DFT (LDA) run on Ca3GaN (space group Pm-3m), P dopant on a N site, 1 in 7 finished: ΔE_sub = 1.33 eV
r2SCAN+D3(BJ)-ATM run on stannite Cu2HgGeS4 (space group I-42m), Nb dopant on a Hg site, 1 in 5 finished: ΔE_sub = -0.02 eV
hybrid DFT (HSE06) run on Zr3CuAl3Ge2 (space group P-62m), Ga dopant on a Ge site, 1 in 6 finished: ΔE_sub = 0.18 eV
MACE-MPA-0 (machine-learned potential) run on CsCl-type MnPd, Ni dopant on a Pd site, 1 in 16 finished: ΔE_sub = 0.60 eV
DFT (r2SCAN) run on W5Si3 (space group C2/c), Zr dopant on a W site (15-fold site), 1 in 20 finished: ΔE_sub = -1.21 eV
hybrid DFT (HSE06) run on La2Hf3O9 (space group I23), In substituting for Hf, 1 in 6 (remark: doubtful: it includes the strain energy of another functional's geometry) finished: ΔE_sub = 8.46 eV
SevenNet-l3i5 (machine-learned potential) run on tetragonal SrTiO3 (space group I4/mcm), As dopant on a Ti site, 1 in 8 finished: ΔE_sub = 6.54 eV
r2SCAN+SOC run on Ge3P4 (space group P-43m), In dopant on a Ge site, 1 in 24 finished: ΔE_sub = 0.30 eV
MS-PBEl run on MAX-phase Ti2GaC, Ta dopant on a Ti site, 1 in 16 (remark: doubtful: it includes the strain energy of another functional's geometry) finished: ΔE_sub = 0.22 eV
DFT (r2SCAN) run on α-Cs2CdI4 (space group P21/m), Ca dopant on a Cd site, 1 in 4 finished: ΔE_sub = -2.64 eV
hybrid DFT (HSE06) run on ScZrRh2 (space group P4/mmm), Nb dopant on a Sc site, 1 in 8 finished: ΔE_sub = 1.55 eV
DFT (r2SCAN) run on MgTi3Co4 (space group R-3m), Ni dopant on a Co site (next to 6 Co, 1 Mg and 7 Ti), 1 in 16 finished: ΔE_sub = -0.01 eV
DFT (LDA) run on VNi2Si3 (space group R3m), Ge dopant on a Si site (site 2 of 3), 1 in 12 (remark: doubtful: it includes the strain energy of another functional's geometry) finished: ΔE_sub = 0.55 eV
DFT (LDA) run on ζ-Cu10Sn3 (space group P63/m), Li dopant on a Cu site (site 1 of 4), 1 in 20 finished: ΔE_sub = -0.83 eV
hybrid DFT (HSE06) run on InSbSe, Te dopant on a Sb site (site 2 of 2) in a sheet, 1 in 12 (remark: doubtful: it includes the strain energy of another functional's geometry) finished: ΔE_sub = 0.76 eV
MACE-MPA-0 (machine-learned potential) run on Na3TaS4 (space group I-42m), Nb dopant on a Ta site, 1 in 5 finished: ΔE_sub = 0.32 eV